Computed values

We ran r²SCAN on the (010) surface of ZnBeGe2N4 (Pc) and found that its adsorption energy of whole H2 in r2SCAN is -0.08 eV.
When the (010) surface plane of Nd4O4Se3 (Amm2) is calculated with r²SCAN, the adsorption energy of whole H2 in r2SCAN is -0.14 eV.